First-principles data

[GFN1-xTB (tight binding)] Sn4Si7Ge (space group Cm): modulus of rigidity (Hill average) = 27.95 GPa, E_Hill = 74.25 GPa, highest Γ-point phonon frequency of the simulation cell = 483.3 cm⁻¹, energy relative to the composition-weighted average of SnSi2 and SnGe2 in their Cm forms = -49.72 meV/atom, Poisson's ratio (Hill) = 0.329, Vickers hardness predicted by an empirical model = 4.220 GPa
[GFN1-xTB (tight binding)] ordered In0.5Ga0.5N (space group P-4m2): modulus of rigidity (Hill average) = 39.82 GPa, E_Hill = 103.7 GPa, energy relative to the composition-weighted average of GaN and InN in their F-43m forms = -63.30 meV/atom, Poisson's ratio (Hill) = 0.302, longitudinal wave velocity of the polycrystalline aggregate = 4.860 km s⁻¹, aggregate shear-wave velocity V_S = 2.587 km s⁻¹
[MACE-MPA-0 (machine-learned potential)] SrZnOS (space group Cmcm): modulus of rigidity (Hill average) = 34.82 GPa, E_Hill = 87.21 GPa
[Stillinger-Weber (force field)] cadmium mercury zinc selenide (CdHgZn2Se4) (space group Pm): modulus of rigidity (Hill average) = 26.20 GPa, E_Hill = 68.58 GPa, highest Γ-point phonon frequency of the simulation cell = 317.4 cm⁻¹